Calculated properties

| Formula | Space group | Method | Result |
|---|---|---|---|
| MnRh3 | Pmmn | DFT-r2SCAN | heat of formation -0.20 eV atom⁻¹ |
| C16H12K2O6 | P21/c, #14 | DFT-HSE06 | calculated electronic band gap 4.70 eV |
| Sc2Pd3Si2 | Pbam, #55 | DFT-r2SCAN | electron occupation of the 3d subshell per scandium atom 1.8; normalized first moment of the occupied Sc 3d projected density of states about EF -2.25 eV; electron occupation of the 4d subshell per palladium atom 9.2; normalized first moment of the occupied Pd 4d projected density of states about EF -3.91 eV; electron occupation of the 3p subshell per silicon atom 3.1; normalized first moment of the occupied Si 3p projected density of states about EF -3.67 eV |
| Pt3AgB | R-3m, #166 | DFT-r2SCAN | reflectance at 450 nm 48 %; reflectance at 550 nm 51 %; reflectance at 633 nm 60 %; reflectance at 650 nm 62 % |
| Y4SnSe2 | Cmcm, #63 | r²SCAN+rVV10 | average volume per atom 26.6 A^3/atom |
| Rb3Cu2F6 | I4/mmm, #139 | r²SCAN+U | mean Bader charge on rubidium atoms 0.89 e; mean Bader charge on copper atoms 1.08 e; mean Bader charge on fluorine atoms -0.81 e |
| Sr2GaTeSe5 | Cmc21, #36 | r²SCAN+rVV10 | electron occupation of the 4p subshell per selenium atom 4.8; normalized first moment of the occupied Se 4p projected density of states about EF -3.26 eV |
| KVMo2O8 | C2/c, #15 | r²SCAN+U | average volume per atom 16.6 A^3/atom |
| KTl3F6 | I4/m, #87 | DFT-r2SCAN | effective mass of holes in the a–b plane 3.2 mₑ; c-axis hole effective mass 1.4 mₑ |
| Ca2Fe2Si2C | C2/m | DFT-r2SCAN | heat of formation -0.32 eV atom⁻¹ |
| Ni2SnBi | Pmmn | DFT-r2SCAN | lightness in the CIE L*a*b* color space 78; colour parameter a* 5; CIELAB b* 0.00; C* 5 |
| Tl3U3TiS8 | R-3m, #166 | r²SCAN+rVV10 | saturation magnetisation μ_0M_s 0.26 T; DOS spin polarization at EF 100 % |